First-principles data

formula & system & theory & remark & harmonic frequency [cm-1] \\
\hline
α-cristobalite SiO$_2$(101) with a single-silanol density of 4.9 nm⁻² & band of the O-H stretch of weakly hydrogen-bonded OH bonded to Hf and Si (mixed with the O-H stretch of hydrogen-bonded OH bonded to Si; one mode per cell) at the reacting site after the step O-HfCl3* + glycol → O-HfCl2(OCH2CH2OH)* + HCl (earlier: HfCl4 binds at O-H and loses Cl as HCl), lateral cell size 1.6 nm² & PBEsol & such values missed their lab check in r2SCAN+rVV10; another conformer than in r2SCAN+rVV10; the product may have lower forms & 3583 \\